| formula | space group | method | calculated SOC-corrected band gap [eV] |
|---|---|---|---|
| AlCuAu2 | Cm | DFT-r2SCAN | 0.00 |
| PtPd2Ta | I4/mmm | DFT-r2SCAN | 0.00 |
| Hf2Ni6Ge | P-3m1 | DFT-r2SCAN | 0.00 |
| Zr2HfY3N6 | C2/m | DFT-r2SCAN | 0.00 |
| Ga3Au4AgCa2 | P-4m2 | DFT-r2SCAN | 0.00 |
| Hf2Ru3Ir3 | Pmmm | DFT-r2SCAN | 0.00 |
| AgSbTeSe | Cm | r2SCAN+rVV10 | 0.00 |
| WCrRh6 | P4/mmm | DFT-r2SCAN | 0.00 |
| Au4Sb2Te3 | C2/m | r2SCAN+rVV10 | 0.00 |
| BiCoZr2 | P21/m | DFT-r2SCAN | 0.00 |
| AuCo2La6 | Immm | DFT-r2SCAN | 0.00 |
| Au4Mg2CaSr | R-3m | DFT-r2SCAN | 0.00 |
| Ga2ZnAu6 | C2/m | DFT-r2SCAN | 0.00 |
| La4GeTeS2 | P2/m | DFT-HSE06 | 0.00 |
| LaYAg2Bi4 | P4mm | r2SCAN+rVV10 | 0.00 |
| Sn2Ba | P-3m1 | DFT-r2SCAN | 0.00 |
| Au3Y | Fm-3m | DFT-r2SCAN | 0.00 |
| Sn2Pd7Sr3 | R-3m | DFT-r2SCAN | 0.00 |
| Sn6In2Mg | C2/m | DFT-HSE06 | 0.00 |
| Pt3CrY2Ge4 | P-4m2 | DFT-r2SCAN | 0.00 |
| BiSr2GeS5 | Cmc21 | r2SCAN+rVV10 | 0.00 |
| SnNiS | P213 | DFT-r2SCAN | 0.00 |
| Mo5W2 | C2/m | DFT-r2SCAN | 0.00 |
| Y4SnN3 | P63/mmc | DFT-r2SCAN | 0.00 |